First-principles data

crystal; space group; case; theory; c-axis lattice thermal conductivity at 300 K from the Boltzmann transport equation with r2SCAN [W/(m K)]
monoclinic Ca2Ge3O8; C2/m, #12; temperature: 300; r²SCAN; 9.80
ZnBe2Te3; Imm2; temperature: 300; r²SCAN; 19.02
tetragonal Ag2BeSe4Sn; I-4, #82; temperature: 300; r²SCAN; 0.68
monoclinic Hf2N4Zr; C2/m, #12; temperature: 300; r²SCAN; 10.88